When an O atom (bonded to 4 In; 2.71 Å from the defect) at an O vacancy holding one H (charge +1; as H on metal; the missing O was bonded to 4 In; nearest metals In at 2.2 Å, In at 2.3 Å, In at 2.5 Å, In at 2.5 Å and Ga at 3.5 Å) in amorphous InGaZnO4 of low density (5.53 g/cm³) is calculated with LAK on r²SCAN geometries (remark: such values missed their lab check; a learned potential made the glass), the ¹⁷O quadrupole coupling constant (C_Q) is 2.85 MHz.
When O₂Si (space group P3₁21) (trigonal α-quartz lattice, 1D strain along the (0001) plane normal, transverse lattice vectors frozen) is calculated with PBEsol, the true stress at 12% tensile strain is 13.6 GPa, the true stress at 15% tensile strain is 19.4 GPa, the true stress at 18% tensile strain is 25.0 GPa, the true stress at 21% tensile strain is 30.4 GPa, the true stress at 24% tensile strain is 35.4 GPa and the true stress at 27% tensile strain is 40.1 GPa.